First-principles data

calcium iridium silver nitride Ca2IrAgN [P4/mmm]; r²SCAN; shear modulus of elasticity: 46.7 GPa; tensile modulus: 119 GPa; lateral contraction ratio ν: 0.27; mass per unit volume: 6.81 g cm⁻³; bulk modulus: 74.0 GPa; universal elastic anisotropy (A_U): 2.4
HfTiAuN [Cmcm]; r²SCAN; shear modulus of elasticity: 87.0 GPa; tensile modulus: 227 GPa; lateral contraction ratio ν: 0.31; mass per unit volume: 12.6 g cm⁻³; bulk modulus: 194 GPa; universal elastic anisotropy (A_U): 0.95
Hf-Cu compound Hf3Cu2 [I4/mmm]; r²SCAN; shear modulus of elasticity: 57.3 GPa; tensile modulus: 149 GPa; lateral contraction ratio ν: 0.30; mass per unit volume: 12.4 g cm⁻³; bulk modulus: 125 GPa; universal elastic anisotropy (A_U): 0.44
potassium tin bromide K2SnBr4 [P21212]; r²SCAN+rVV10; shear modulus of elasticity: 7.5 GPa; tensile modulus: 19.4 GPa; lateral contraction ratio ν: 0.29; mass per unit volume: 3.54 g cm⁻³; bulk modulus: 15.5 GPa; universal elastic anisotropy (A_U): 0.61
NaCl-type mercury polonide; r²SCAN+rVV10; shear modulus of elasticity: 16.7 GPa; tensile modulus: 45.5 GPa; lateral contraction ratio ν: 0.36; mass per unit volume: 11.4 g cm⁻³; bulk modulus: 54.0 GPa; universal elastic anisotropy (A_U): 1.1; vs observed: density 11.1 g/cm³ (halite type)
Fe-Rh-Pd compound Fe2RhPd [P4/mmm]; r²SCAN; shear modulus of elasticity: 64.2 GPa; tensile modulus: 173 GPa; lateral contraction ratio ν: 0.35; mass per unit volume: 9.78 g cm⁻³; bulk modulus: 191 GPa; universal elastic anisotropy (A_U): 0.86
T′-La2PdO4 [I4/mmm]; r²SCAN; shear modulus of elasticity: 58.8 GPa; tensile modulus: 154 GPa; lateral contraction ratio ν: 0.31; mass per unit volume: 7.16 g cm⁻³; bulk modulus: 134 GPa; universal elastic anisotropy (A_U): 0.88; vs observed: density 7.177 g/cm³ (powder, X-ray)
V-Co-Rh compound V2CoRh3 [Cmmm]; r²SCAN; shear modulus of elasticity: 119 GPa; tensile modulus: 304 GPa; lateral contraction ratio ν: 0.27; mass per unit volume: 9.93 g cm⁻³; bulk modulus: 224 GPa; universal elastic anisotropy (A_U): 0.66
La4Se7S [P1]; r²SCAN+rVV10; shear modulus of elasticity: 38.9 GPa; tensile modulus: 98.4 GPa; lateral contraction ratio ν: 0.26; mass per unit volume: 6.18 g cm⁻³; bulk modulus: 69.4 GPa; universal elastic anisotropy (A_U): 0.26
Sr3Te4O11 [P-1]; r²SCAN; shear modulus of elasticity: 22.9 GPa; tensile modulus: 57.7 GPa; lateral contraction ratio ν: 0.26; mass per unit volume: 5.22 g cm⁻³; bulk modulus: 38.3 GPa; universal elastic anisotropy (A_U): 1.0
Mg-Rh-Ga compound Mg3Rh4Ga [P4/mmm]; r²SCAN; shear modulus of elasticity: 77.6 GPa; tensile modulus: 198 GPa; lateral contraction ratio ν: 0.28; mass per unit volume: 8.04 g cm⁻³; bulk modulus: 147 GPa; universal elastic anisotropy (A_U): 0.09
Ca-Ni-Zn-Al compound CaNi3ZnAl [P2/m]; r²SCAN; shear modulus of elasticity: 58.1 GPa; tensile modulus: 149 GPa; lateral contraction ratio ν: 0.28; mass per unit volume: 5.79 g cm⁻³; bulk modulus: 111 GPa; universal elastic anisotropy (A_U): 0.16
Zr5Cu3 [P4/mmm]; r²SCAN; shear modulus of elasticity: 44.7 GPa; tensile modulus: 119 GPa; lateral contraction ratio ν: 0.33; mass per unit volume: 7.13 g cm⁻³; bulk modulus: 116 GPa; universal elastic anisotropy (A_U): 0.55
magnesium vanadium oxide Mg9V10O24 [P-1]; r²SCAN+U; shear modulus of elasticity: 75.0 GPa; tensile modulus: 196 GPa; lateral contraction ratio ν: 0.31; mass per unit volume: 4.07 g cm⁻³; bulk modulus: 170 GPa; universal elastic anisotropy (A_U): 0.64
VMnCAs [P-3m1]; r²SCAN; shear modulus of elasticity: 97.5 GPa; tensile modulus: 241 GPa; lateral contraction ratio ν: 0.24; mass per unit volume: 6.76 g cm⁻³; bulk modulus: 154 GPa; universal elastic anisotropy (A_U): 0.27
yttrium scandium arsenide Y2ScAs3 [I4/mmm]; r²SCAN; shear modulus of elasticity: 57.5 GPa; tensile modulus: 140 GPa; lateral contraction ratio ν: 0.22; mass per unit volume: 5.29 g cm⁻³; bulk modulus: 83.3 GPa; universal elastic anisotropy (A_U): 0.42